According to HSE06, a neutral In vacancy in Sc2InGaN4 [Pmmm] (32-atom cell, from the pure elements) (remark: doubtful: it includes the strain energy of another functional's geometry) has an E_f of 5.12 eV. At the GGA-PBEsol level, a neutral Cd vacancy (site 2 of 2) in PbCd2Hg2Se5 [P1] (30-atom cell, from the pure elements) shows an E_f of 2.23 eV. According to PET-OMat-S (machine-learned potential), a neutral P vacancy defect (site 2 of 2) in Ga5P3As2 [Imm2] (50-atom cell, from the pure elements) has an E_f of 3.12 eV. According to HSE06, a neutral Te vacancy defect (next to 1 Cr and 3 Cu) in BaCuCrTe3 [P21/m] (24-atom cell, from the pure elements) (remark: doubtful: it includes the strain energy of another functional's geometry) has an E_f of 2.80 eV.